Calculated properties

## β-N4Si3, substitutional Mn impurity at the Si site, charge +1, spin 1, about Cs symmetry, nucleus: N with 1 Mn at 1.74 Å and 2 Si at 1.78 Å, 1.74 Å from the atom with the most spin
HSE06 results
isotropic ¹⁴N hyperfine coupling a: -6.63 MHz
axial ¹⁴N hyperfine coupling b (A∥ = a + 2b): 1.83 MHz
quadrupole coupling eQVzz/h of ¹⁴N: 1.05 MHz
field-gradient asymmetry η: 0.21
net spin on the atom (in its Voronoi cell): -0.123 electrons
net s spin on the atom (in its PAW sphere): -0.007 electrons

## alpha-GaN, vacancy–vacancy complex (V(Ga)–V(N)), charge +1, spin 1/2, about C1 symmetry, nucleus: N with 3 Ga at 1.85 to 1.87 Å, 3.45 Å from the atom with the most spin, mean of 2 alike
PBEsol on HSE06 geometries results
isotropic ¹⁴N hyperfine coupling a: 6.60 MHz
axial ¹⁴N hyperfine coupling b (A∥ = a + 2b): 4.36 MHz
quadrupole coupling eQVzz/h of ¹⁴N: -1.44 MHz
net spin on the atom (in its Voronoi cell): 0.095 electrons

## sinoite (N2OSi2), H in an interstitial position, charge 0, spin 1/2, about Cs symmetry, nucleus: N with 3 Si at 1.72 to 1.73 Å, 2.55 Å from the atom with the most spin, mean of 2 alike
PBEsol on HSE06 geometries results
remark: this charge is never the stable one
isotropic ¹⁴N hyperfine coupling a: 5.73 MHz
axial ¹⁴N hyperfine coupling b (A∥ = a + 2b): 2.04 MHz
quadrupole coupling eQVzz/h of ¹⁴N: -2.05 MHz
net spin on the atom (in its Voronoi cell): 0.035 electrons

## wurtzite AlN in P63mc, vacancy–H complex (V(Al)–H(i)), charge -1, spin 1/2, about Cs symmetry, nucleus: N with 3 Al at 1.80 to 1.82 Å, 3.36 Å from the atom with the most spin, mean of 2 alike
r2SCAN on HSE06 geometries results
remark: in a test radical the isotropic part was over 25% off the all-electron value
isotropic ¹⁴N hyperfine coupling a: 7.43 MHz
axial ¹⁴N hyperfine coupling b (A∥ = a + 2b): 3.69 MHz